DFT results

We ran r²SCAN on Y5MgAu6 (Immm) and found that its interband part of Im ε(ω) at a photon energy of 0.5 eV is 109, its interband part of Im ε(ω) at a photon energy of 0.75 eV is 42, its interband part of Im ε(ω) at a photon energy of 1 eV is 22, its interband part of Im ε(ω) at a photon energy of 1.25 eV is 12, its interband part of Im ε(ω) at a photon energy of 1.5 eV is 8.3 and its interband part of Im ε(ω) at a photon energy of 2 eV is 6.4.
We ran r²SCAN on Ba2EuPtO6 (Fm-3m) and found that its heat of formation is -2.31 eV per atom.
We ran r2SCAN+rVV10 on copper technetium iodide (Cu$_2$TcI$_6$) (R$\bar{3}$) and found that its hole effective mass in the ab plane is 0.60 mₑ and its hole mass parallel to the c-axis is 12 mₑ.
We ran r2SCAN+rVV10 on Ac5U2S12 (C2/m) and found that its 3p-projected electron count per S site in the occupied bands is 4.5 and its occupied S 3p band centre relative to E$_F$ is -2.63 eV.
We ran r²SCAN on intermetallic Y$_2$GaSn (P2$_1$/m) and found that its 5s-projected electron count per Sn site in the occupied bands is 1.3, its occupied Sn 5s band centre relative to E$_F$ is -7.62 eV, its 5p-projected electron count per Sn site in the occupied bands is 3.0 and its occupied Sn 5p band centre relative to E$_F$ is -2.39 eV.
When PtS$_2$Cl$_6$ (P$\bar{1}$) is calculated with r2SCAN+rVV10, the heat of formation is -0.46 eV per atom.
We ran r²SCAN on Er$_5$Si$_3$C (P6$_3$/mcm) and found that its density of states at the Fermi level is 0.68 per eV per atom.
We ran r²SCAN on RbKUO4 (I4mm, tetragonal) and found that its mean atoms-in-molecules (AIM) basin volume for Rb is 25.6 Å3, its mean atoms-in-molecules (AIM) basin volume for K is 20.8 Å3, its mean atoms-in-molecules (AIM) basin volume for U is 14.2 Å3 and its mean atoms-in-molecules (AIM) basin volume for O is 16.7 Å3.